optPBE-vdW predicts that InSc in P4/mmm has a c-axis resistivity–mean free path product of 15.02 10⁻¹⁶ Ω m².